Calculated properties

compound	functional	remark	energy at the step's foot relative to the terrace [eV]
isolated Cu adatom at an Ni-alloyed A-type step edge on Cu(111) (Ni in alternate edge sites)	RPBE	the added element's arrangement is assumed	-0.585
isolated Cu adatom at the A-type step (square microfacet) of Ir(111)	DFT (PBEsol)	-	-0.991
isolated Al adatom at the A-type step (square microfacet) of Ru(0001)	r²SCAN+rVV10	the slab's magnetism may be an artefact	-1.195
a single Rh adatom at an A step (with a square microfacet), with Bi in every second site of its edge, of Rh(111)	RPBE	the adatom is metastable, as it's lower once it enters or rearranges the surface; the added element's arrangement is assumed	-0.810
stepped Mo(110) surface with a single Pt adatom at a close-packed step	r²SCAN+rVV10	the slab's magnetism may be an artefact	-0.422
stepped W(110) surface with a single Rh adatom at a close-packed step	r²SCAN+rVV10	the slab's magnetism may be an artefact	-0.134
a single Re adatom at an A step (with a square microfacet) of Re(0001)	r²SCAN+rVV10	-	-1.183
single Cu adatom at an A step (with a square microfacet) of fcc Co(111)	r²SCAN+rVV10	-	-0.556